First-principles data

PBEsol on HSE06 geometries predicts that the S(As)-O(As) complex in zinc-blende GaAs (charge +1, spin 1/2, about Cs symmetry, nucleus: As with 4 Ga at 2.45 to 2.47 Å, 10.12 Å from the atom with the most spin) (remark: this charge is never the stable one; the isotropic part lacks core polarization; in a test radical the isotropic part was over 25% off the all-electron value) has an isotropic ⁷⁵As hyperfine coupling a of 10.3 MHz and an axial ⁷⁵As hyperfine coupling b (A∥ = a + 2b) of 2.12 MHz.